First-principles data

Crystal; System; Method; Remark; Total energy referenced to the rutile polymorph [meV per formula unit]
(Ca, Ta) co-doped TiO2 in the α-PbO2 structure (1 Ca and 2 Ta on Ti sites per 8 f.u.); lowest arrangement found, stress-free; DFT-LDA; "the same calculation in r2SCAN+rVV10 missed its lab check; functionals give different forms of the α-PbO2-type cell; these methods wrongly put other TiO2 phases below rutile; the α-PbO2-type cell's phonons weren't tested"; -85.6
α-PbO2 phase of TiO2 with 1 Lu substituting for Ti and 1 F for O per 8-formula-unit cell; lowest arrangement found, stress-free; DFT (PBEsol); "the same calculation in r2SCAN+rVV10 missed its lab check; these methods wrongly put other TiO2 phases below rutile; the α-PbO2-type cell's phonons weren't tested"; -22.5